First-principles data

Q: What does DFT (r2SCAN) give for neutral Sr_Ta (site 1 of 2) in NaSr2Ta3O9 (space group #164) (45-site supercell) (remark: doubtful: the average over energy may be far from the value at the Fermi level itself, and can even change the other way)?
A: The average DOS within approximately ±0.4 eV of the Fermi level is 0.135 states/eV per atom.

Q: What does hybrid DFT (HSE06) give for Ti_Zr (site 1 of 2) in Zr3Ta4C7 (space group #12) (on 1 of 9 sublattice sites)?
A: The average DOS within approximately ±0.4 eV of the Fermi level is 0.216 states/eV per atom.

Q: What does DFT-PBEsol give for Sn_Bi (site 2 of 2) in BaBiO3 (space group #2) (on 1 of 6 sublattice sites)?
A: The average DOS within approximately ±0.4 eV of the Fermi level is 0.121 states/eV per atom.

Q: What does DFT (LDA) give for the Ni8In (100) surface (space group #139) (7.6 Å thick) (remark: doubtful: it includes the strain energy of another functional's geometry)?
A: The surface energy is 2.97 J/m^2.

Q: What does vdW-DF3-opt2 give for the (100) surface of Zn6S5Te (space group C2) (11.6 Å film)?
A: The VBM depth below vacuum is 5.83 eV.

Q: What does DFT-PBEsol give for Fe2CoNi (space group #47)?
A: The mean atomic volume is 10.8 Å^3/atom.

Q: What does DFT-PBEsol give for Ti4CoNi (space group #65) (remark: doubtful: it relaxed to a cell whose proportions differ from the given one's by over 8%)?
A: The mean atomic volume is 13.9 Å^3/atom.

Q: What does DFT-PBEsol give for Ga substituting for Ge in GeS2 (space group I-42d) (1 in 16)?
A: The calculated largest eigenvalue gap in the neighborhood of the Fermi level is 2.269 eV and the calculated ε(lowest unoccupied) − ε(highest occupied) is 0.000 eV.
When undoped GeS2 (phase not stated) is measured, the band gap is 3.4 eV.

Q: What does HSEsol give for the (100) surface of CaIrCoSi2 (space group I-4m2) (5.9 Å film)?
A: The calculated band gap is 0.00 eV.

Q: What does HSE12s give for V3Ru5 (space group #55)?
A: The average DOS within approximately ±0.4 eV of the Fermi level is 0.319 states/eV per atom.

Task: estimate the vdW-DF3-opt2 result for neutral In_Ga (site 2 of 3) in Sc2In3Ga3N8 (space group #8) (32-atom simulation cell, with respect to the elemental phases) (remark: doubtful: it includes the strain energy of another functional's geometry).
Answer: defect formation enthalpy ΔHf 1.12 eV

Q: What does DFT (LDA) give for TaPtCuZn (space group #216) (remark: doubtful: it includes the strain energy of another functional's geometry)?
A: The formation energy from the elements is -0.29 eV per atom.